Simulation summary

a bilayer of MoSiGeN4 (N-Si-N-Mo-N-Ge-N from the bottom) on MoSiGeN4 (N-Ge-N-Mo-N-Si-N from the bottom) in AbBcBbA CbBaBbC stacking, sites lettered from the bottom, anions in capitals
functional: HSE06 on r2SCAN+rVV10 geometries
remark: not checked against measurements
absolute Γ-point VBM position (referenced to the vacuum above): -6.157 eV
VBM weight on layer 1 from the bottom: 50 %
VBM weight on layer 2 from the bottom: 50 %
EC(K) − E_vac,top: -4.295 eV
layer 1 character of the conduction-band minimum (bottom layer = 1): 50 %
layer 2 character of the conduction-band minimum (bottom layer = 1): 50 %

a bilayer of MoSSe (Se-Mo-S from the bottom) on MoSSe (S-Mo-Se from the bottom) in AbA BcB stacking, under a vertical pressure of 8 GPa, sites lettered from the bottom, anions in capitals
functional: DFT-LDA
remark: not checked against measurements
Ev vs. top-surface vacuum level: -5.664 eV
E_CBM w.r.t. the vacuum above the top surface: -4.840 eV

a bilayer of MoSiGeN4 (N-Ge-N-Mo-N-Si-N from the bottom) on WSi2N4 in AbBcBbA BaAcAaB stacking, sites lettered from the bottom, anions in capitals, strained to a common lattice
functional: DFT-LDA
remark: not checked against measurements
Ev vs. top-surface vacuum level: -4.614 eV
E_CBM w.r.t. the vacuum above the top surface: -3.935 eV

bilayer of WSiGeN4 (N-Ge-N-W-N-Si-N from the bottom) on WSi2N4 in AbBcBbA BcCaCcB stacking, stacking written from the bottom layer up, anion sites capitalized, lattice mismatch fully accommodated by strain
functional: r2SCAN+rVV10
remark: not checked against measurements
absolute Γ-point VBM position (referenced to the vacuum above): -4.444 eV
VBM weight on layer 1 from the bottom: 99 %
VBM weight on layer 2 from the bottom: 1 %
EC(K) − E_vac,top: -3.102 eV
layer 1 character of the conduction-band minimum (bottom layer = 1): 0.00 %
layer 2 character of the conduction-band minimum (bottom layer = 1): 100 %

α-In2Se3-type monolayer of GaInSe3 (Se-Ga-Se-In-Se from the bottom), reversed form (fourfold metal above) on the polar form's lattice, polar form being the one with its fourfold metal below
functional: PBEsol with spin-orbit coupling
remark: not checked against measurements
VBM vs. upper vacuum level (at 0.38 of Γ→M): -5.179 eV
E_CBM at Γ w.r.t. the vacuum above the top surface: -4.121 eV

a bilayer of GaSe-type GaInSe2 (Se-In-Ga-Se from the bottom) on SnSe2 in AbC AbbA stacking, sites lettered from the bottom, anions in capitals, strained to a common lattice
functional: r2SCAN+rVV10
remark: not checked against measurements
valence band maximum with respect to the top-side vacuum level, at 0.25 of the Γ→K distance: -5.911 eV
VBM weight on layer 1 from the bottom: 23 %
VBM weight on layer 2 from the bottom: 77 %
conduction band edge at M with respect to the vacuum level above the slab: -4.963 eV
layer 1 character of the conduction-band minimum (bottom layer = 1): 97 %
layer 2 character of the conduction-band minimum (bottom layer = 1): 3 %

AbbA BcA-stacked SnSSe/GaSe heterobilayer with SnSSe on top (S-Sn-Se from the bottom), stacking written from the bottom layer up, anion sites capitalized, lattice mismatch fully accommodated by strain
functional: HSE06 on r2SCAN+rVV10 geometries
remark: not checked against measurements
valence band maximum with respect to the top-side vacuum level, at 0.21 of the Γ→K distance: -5.996 eV
VBM weight on layer 1 from the bottom: 92 %
VBM weight on layer 2 from the bottom: 8 %
conduction band edge at M with respect to the vacuum level above the slab: -4.883 eV
layer 1 character of the conduction-band minimum (bottom layer = 1): 2 %
layer 2 character of the conduction-band minimum (bottom layer = 1): 98 %

a parallel bilayer of WSi2N4 in AbBcBbA BcCaCcB stacking, at -4% biaxial strain, sites lettered from the bottom, anions in capitals
functional: rev-vdW-DF2
remark: not checked against measurements
Ev vs. top-surface vacuum level: -5.748 eV
E_CBM w.r.t. the vacuum above the top surface: -3.230 eV

bilayer of SnSSe (S-Sn-Se from the bottom) in AbC AbC stacking, stacking sequence read from the bottom up, capital letters denote anions
functional: rev-vdW-DF2
remark: not checked against measurements
Ev vs. top-surface vacuum level: -6.009 eV
E_CBM w.r.t. the vacuum above the top surface: -5.319 eV

SnSSe (Se-Sn-S from the top) on HfSe2 in the AbC BcA stacking, stacking written from the bottom layer up, anion sites capitalized, lattice mismatch fully accommodated by strain
functional: rev-vdW-DF2 with spin-orbit coupling
remark: not checked against measurements; rough, as the gap is nearly or fully closed
absolute Γ-point VBM position (referenced to the vacuum above): -5.373 eV
VBM weight on layer 1 from the bottom: 100 %
VBM weight on layer 2 from the bottom: 0.00 %
conduction band edge at M with respect to the vacuum level above the slab: -5.349 eV
layer 1 character of the conduction-band minimum (bottom layer = 1): 12 %
layer 2 character of the conduction-band minimum (bottom layer = 1): 88 %

vdW heterobilayer (top layer MgBr2, bottom layer GaSe, parallel orientation, AbbA CaB stacking), stacking written from the bottom layer up, anion sites capitalized, lattice mismatch fully accommodated by strain
functional: HSE06 on r2SCAN+rVV10 geometries
remark: not checked against measurements
valence band maximum with respect to the top-side vacuum level, at 0.21 of the Γ→K distance: -6.167 eV
VBM weight on layer 1 from the bottom: 97 %
VBM weight on layer 2 from the bottom: 3 %
E_CBM at Γ w.r.t. the vacuum above the top surface: -3.382 eV
layer 1 character of the conduction-band minimum (bottom layer = 1): 98 %
layer 2 character of the conduction-band minimum (bottom layer = 1): 2 %

bilayer of GaSe-type GaInTe2 (Te-In-Ga-Te from the bottom) on GaSe-type GaInTe2 (Te-Ga-In-Te from the bottom) in AbbA BaaB stacking, stacking sequence read from the bottom up, capital letters denote anions
functional: DFT-LDA
remark: not checked against measurements
Ev vs. top-surface vacuum level: -5.073 eV
E_CBM w.r.t. the vacuum above the top surface: -4.273 eV

0°-aligned MgBr2-on-SnSe2 heterobilayer with AbC-BcA stacking order, stacking written from the bottom layer up, anion sites capitalized, lattice mismatch fully accommodated by strain
functional: optB86b-vdW
remark: not checked against measurements
Ev vs. top-surface vacuum level: -5.989 eV
E_CBM w.r.t. the vacuum above the top surface: -5.294 eV

a parallel bilayer of CdI2-type CaBr2 in AbC BcA stacking, sites lettered from the bottom, anions in capitals
functional: r2SCAN+rVV10
remark: not checked against measurements
valence band maximum with respect to the top-side vacuum level, at 0.20 of the Γ→K distance: -7.810 eV
VBM weight on layer 1 from the bottom: 50 %
VBM weight on layer 2 from the bottom: 50 %
conduction band edge at M with respect to the vacuum level above the slab: -2.549 eV
layer 1 character of the conduction-band minimum (bottom layer = 1): 50 %
layer 2 character of the conduction-band minimum (bottom layer = 1): 50 %

vdW heterobilayer (top layer CdCl2, bottom layer GaSe, parallel orientation, AbbA CaB stacking), stacking written from the bottom layer up, anion sites capitalized, lattice mismatch fully accommodated by strain
functional: HSE06 on r2SCAN+rVV10 geometries
remark: not checked against measurements
valence band maximum with respect to the top-side vacuum level, at 0.21 of the Γ→K distance: -6.225 eV
VBM weight on layer 1 from the bottom: 97 %
VBM weight on layer 2 from the bottom: 3 %
E_CBM at Γ w.r.t. the vacuum above the top surface: -3.574 eV
layer 1 character of the conduction-band minimum (bottom layer = 1): 58 %
layer 2 character of the conduction-band minimum (bottom layer = 1): 42 %

AbbA CbA HfSSe/GaSe bilayer, HfSSe on top with its S plane facing GaSe, then Hf, then Se, stacking written from the bottom layer up, anion sites capitalized, lattice mismatch fully accommodated by strain
functional: HSE06 on r2SCAN+rVV10 geometries
remark: not checked against measurements
valence band maximum with respect to the top-side vacuum level, at 0.17 of the Γ→K distance: -6.298 eV
VBM weight on layer 1 from the bottom: 88 %
VBM weight on layer 2 from the bottom: 12 %
conduction band edge at M with respect to the vacuum level above the slab: -4.834 eV
layer 1 character of the conduction-band minimum (bottom layer = 1): 1 %
layer 2 character of the conduction-band minimum (bottom layer = 1): 99 %